First-principles data

Sr2Au3Sn6 in P-62m was studied in r²SCAN, where its nearest-neighbour bond length d(Au–Sn) equals 2.69 angstrom and its nearest-neighbour bond length d(Sr–Sn) equals 3.48 angstrom.